Formula & Space group & System & Functional & Unrelaxed defect formation energy [eV] & ΔM$_{tot}$ [μ_B] \\
\hline
orthorhombic TiBi$_2$ & #70 & neutral bismuth vacancy, 16f site at (0.12, 0.29, 0.12), Bi-rich conditions & DFT (r2SCAN) & 1.86 & 0.0 \\